Mg2Rh (space group I4/mcm), Cd incorporated on the Mg sublattice (Cd(Mg)), 1 in 16 by r2SCAN+SOC → substitutional energy 0.27 eV
MgTiZn6 (space group P4/mmm), Cd substituting for Mg, 1 in 4 by vdW-DF2 (remark: doubtful: it includes the strain energy of another functional's geometry) → substitutional energy 0.94 eV
ordered ZrW0.5Mo0.5S4 (space group Pmm2), P incorporated on the S sublattice (P(S)) (next to 2 Mo and 1 Zr), 1 in 16 by r²SCAN (remark: doubtful: it includes the strain energy of another functional's geometry) → substitutional energy 1.34 eV
In3BAs2Sb2 (space group P1), Fe incorporated on the In sublattice (Fe(In)) (site 1 of 3), 1 in 12 by r²SCAN (remark: doubtful) → substitutional energy 1.25 eV
Co5Al6 (space group C2/m), Cd incorporated on the Al sublattice (Cd(Al)) (12-fold site), 1 in 18 by HSE06 → substitutional energy 2.30 eV
LaZrTaN3 (space group P21/m), P substituting for N (4-fold site), 1 in 12 by PBEsol → substitutional energy 2.47 eV
SrRh4P3 (space group P4/mmm), S incorporated on the P sublattice (S(P)) (4-fold site), 1 in 12 by PET-OMat-S (machine-learned potential) → substitutional energy 0.55 eV
ScTiSi (space group P4/nmm), V substituting for Ti, 1 in 8 by SCAN (remark: doubtful: it includes the strain energy of another functional's geometry) → substitutional energy 0.14 eV
LaPtBN (space group P4/nmm), Y incorporated on the La sublattice (Y(La)), 1 in 8 by MACE-MPA-0 (machine-learned potential) → substitutional energy 0.19 eV
TiTa3Mo4 (space group P4/mmm), Hf substituting for Ta (site 2 of 3), 1 in 12 by HSE06 → substitutional energy 0.89 eV
HfTaNb2C4 (space group R3m), B incorporated on the C sublattice (B(C)) (next to 3 Hf and 3 Nb), 1 in 16 by PBEsol → substitutional energy 0.55 eV
ordered In0.75Al0.25P0.75Sb0.25 (space group Pm), As incorporated on the Sb sublattice (As(Sb)), 1 in 4 by r2SCAN+D4 → substitutional energy -0.81 eV
Pb6Se5Te (space group P-3m1), Na incorporated on the Pb sublattice (Na(Pb)) (site 1 of 3), 1 in 18 by LDA (remark: doubtful: it includes the strain energy of another functional's geometry) → substitutional energy -0.65 eV
ordered BiSbS0.5Te2.5 (space group Cm), Se incorporated on the Te sublattice (Se(Te)) (site 5 of 5), 1 in 15 by rev-vdW-DF2 (remark: doubtful) → substitutional energy -0.11 eV
K2MnGeF6 (space group R-3), Ag incorporated on the Ge sublattice (Ag(Ge)), 1 in 4 by PBEsol (remark: doubtful: the cell's symmetry or starting geometry may have kept it from a lower structure) → substitutional energy 0.93 eV
ordered Ga0.25Al0.75P0.25As0.75 (space group Pmm2), Hg incorporated on the Ga sublattice (Hg(Ga)), 1 in 4 by LDA (remark: doubtful: it includes the strain energy of another functional's geometry) → substitutional energy 1.60 eV
Cu2ZnSnSe3Te (space group Cm), P incorporated on the Te sublattice (P(Te)), 1 in 4 by r²SCAN → substitutional energy 0.44 eV
ordered In0.25Ga0.25Al0.5N (space group I-42m), Si incorporated on the Al sublattice (Si(Al)), 1 in 8 by r²SCAN → substitutional energy 2.21 eV
SnSb2Te4 (space group R-3m), Hf incorporated on the Sb sublattice (Hf(Sb)), 1 in 8 by rVV10 → substitutional energy -1.04 eV
In3Ga3As5Sb (space group Pmm2), Pb incorporated on the In sublattice (Pb(In)) (next to 4 As), 1 in 6 by mBEEF (remark: doubtful: it includes the strain energy of another functional's geometry) → substitutional energy 1.17 eV
LaAl3Ge2 (space group P6_3/mmc), Cd incorporated on the Al sublattice (Cd(Al)) (7-fold site), 1 in 18 by r²SCAN → substitutional energy 0.41 eV
TiFeCo4 (space group F-43m), Au substituting for Co, 1 in 16 by MACE-MPA-0 (machine-learned potential) → substitutional energy 1.02 eV
Ta4GaAlC2 (space group P-6m2), N substituting for C, 1 in 8 by SOGGA (remark: doubtful: it includes the strain energy of another functional's geometry) → substitutional energy -0.67 eV
Au9AgIn2 (space group P4/mmm), Co incorporated on the Au sublattice (Co(Au)) (site 2 of 4), 1 in 18 by r2SCAN+rVV10 (remark: doubtful: it includes the strain energy of another functional's geometry) → substitutional energy 0.62 eV
SrMoO4 (space group P21/c), Ta substituting for Mo, 1 in 4 by AM05 (remark: doubtful: it includes the strain energy of another functional's geometry) → substitutional energy 0.76 eV
Mo6PtNi (space group P4/mmm), vanadium incorporated on the Mo sublattice (next to 8 Mo and 4 Ni), 1 in 24 by SG4 (remark: doubtful: it includes the strain energy of another functional's geometry) → substitutional energy -0.04 eV
ordered Mg0.5Cd0.25Hg0.25Te (space group Amm2), I incorporated on the Te sublattice (I(Te)) (next to 1 Cd, 1 Hg and 2 Mg), 1 in 16 by PBEsol → substitutional energy 0.29 eV
chalcopyrite CuBSe2 (space group I-42d), P substituting for Cu, 1 in 8 by r²SCAN → substitutional energy 3.35 eV
Cu2ZnSiS2Te2 (space group C2), Se incorporated on the S sublattice (Se(S)), 1 in 8 by HSE06 (remark: doubtful: it includes the strain energy of another functional's geometry) → substitutional energy 0.23 eV
CdSnAsSb (space group R3m), Zn incorporated on the Cd sublattice (Zn(Cd)), 1 in 7 by PBEsol → substitutional energy -0.15 eV
ordered Si0.5Ge0.5 (space group R3), As incorporated on the Ge sublattice (As(Ge)) (next to 2 Ge and 2 Si), 1 in 16 by HSE06 (remark: doubtful: it includes the strain energy of another functional's geometry) → substitutional energy 0.19 eV
ordered Zr2CTe0.5Se0.5 (space group P-6m2), Ti incorporated on the Zr sublattice (Ti(Zr)) (site 1 of 2), 1 in 16 by HSE06 → substitutional energy 0.71 eV